Simulation summary

## freestanding HfO2 membrane with (010) faces and 5 cation layers, derived from the antipolar orthorhombic Pbca polymorph, indexed on a 10.0 × 5.2 × 5.0 Å cell, bare
one-shot HSE06 on r2SCAN+rVV10 orbitals and geometries results
remark: not checked against measurements
surface energy γ (mean of both faces): 1.77 J/m2
excess energy over the monoclinic bulk crystal (space group P21/c): 611.2 meV per cation
bulk energy of the parent phase with respect to monoclinic P21/c bulk: 56.9 meV per cation

## unsupported 8-cation-layer (011) slab cleaved from ferroelectric o-ZrO2 (Pca21), polar axis c, with 1 × (NH2⁻ added on the positive face and H⁺ added on the negative face) per 38 Å² cell
PBEsol on r2SCAN+rVV10 geometries results
remark: not checked against measurements
surface energy γ (mean of both faces, relative to the crystal and free NH3 at 0 K): 1.19 J/m2
formation energy relative to monoclinic P21/c bulk and gas-phase NH3 at 0 K: 403.7 meV per cation
bulk energy of the parent phase with respect to monoclinic P21/c bulk: 52.3 meV per cation